Computed values

formula; space group; system; theory; remark; result; lab value
Rh7In; Fm-3m; -; PET-OMat-S (machine-learned potential); -; frequency of the lowest Γ-point optical mode (negative values denote imaginary frequencies) 93.57 cm⁻¹; -
Hf2Co2Ag; P4/mbm; -; hybrid DFT (HSE06); -; atomic volume 15.9 Å3/atom; -
monoclinic Ni3Ag2Cu2; C2/m, monoclinic; -; DFT (PBEsol); -; atomic volume 12.5 Å3/atom; -
low quartz (silicon dioxide); -; sheared by +3% between the [0001] and [11-20] axes; HSE06+BSE; -; "lowest direct exciton binding energy 1.234 eV; n at 589 nm including e–h interaction 1.595"; "unstrained SiO2 (quartz, P3121): refractive index = 1.55 (rounded); unstrained SiO2 (α-quartz, P3121): exciton binding energy = 0.6 eV (single crystal, approximate, absorption edge minus first exciton peak)"
hexagonal Pd2AgCu2In; P-6m2, hexagonal; -; SevenNet-l3i5 (machine-learned potential); without LO-TO splitting; maximum zone-center phonon frequency (no LO-TO splitting) 200 cm⁻¹; -
tetragonal Fe4N3; I4/mmm, tetragonal; (100)-layered antiferromagnetic order; rMS-RPBEl; doubtful: it includes the strain energy of another functional's geometry; energy difference E − E(FM start) 21.59 meV per Fe atom; -
hexagonal W2Mo3N5; P-6m2, hexagonal; -; DFT (PBEsol); -; density of states N(E) averaged over approximately EF ± 0.2 eV 0.575 states/eV per atom; -
tetragonal La2Pd4GeSb3; P-4m2, tetragonal; -; mBEEF; -; formation energy per atom -1.07 eV atom⁻¹; -
trigonal KRuAlH6; P312, trigonal; -; DFT (PBEsol); -; calculated minimum direct energy gap 2.173 eV; -
orthorhombic Sr4TeSe3; Imma, orthorhombic; -; PET-MAD-S 1.6+D3(BJ) (machine-learned potential); -; "aggregate shear-wave velocity VS 2.480 km s⁻¹; Debye temperature derived from elastic moduli 257.9 K"; -
orthorhombic Y3Sc2AlN6; Pmm2, orthorhombic; -; DFT (r2SCAN); -; average electron effective mass 0.28 m0; -
tetragonal NaCu2AsSe4; P-42m, tetragonal; in the AgCu2AsSe4 lattice; AM05; -; density of states N(E) averaged over approximately EF ± 0.2 eV 0.357 states/eV per atom; -
cubic TiPt2Al; Fm-3m, cubic; -; DFT (r2SCAN); -; "density of states N(E) averaged over approximately EF ± 0.2 eV 0.746 states/eV per atom; Fermi-surface average of vF 4.250 10⁵ m/s"; -
orthorhombic Cd4SeTeS2; Amm2, orthorhombic; (100) biaxial strain, ε = +1.6%; DFT (PBEsol); -; "strain-induced change in total energy 3.349 meV per atom; avg. in-plane stress (+ = tension) 1.309 GPa"; -
trigonal Sn3Si5C8; P3m1, trigonal; at 1.5 GPa; r2SCAN+rVV10; -; relative change in volume ΔV/V0 -1.507 %; -
orthorhombic MgCd3O4; Cmmm, orthorhombic; Imma-type ordering; N12; -; formation energy per atom -1.34 eV atom⁻¹; -